Simulation summary

* potassium heptafluoroprotactinate(V) (C2/c, No. 15): r2SCAN shifted to the HSE06 gap direct-transition absorption onset at α = 1 × 10⁴ cm⁻¹ 6.41 eV, calculated absorption edge offset above Eg 0.05 eV, direct-transition absorption onset at α = 10 × 10⁴ cm⁻¹ 6.65 eV, direct-transition absorption coefficient α(589 nm) 0.00 per μm, ideal solar cell efficiency for a 0.5 μm thick absorber with direct absorption only 0.0 %